cubic Mg$_{26}$ZnO$_{27}$ (space group Fm$\bar{3}$m) by r²SCAN -> formation energy -2.9 eV per atom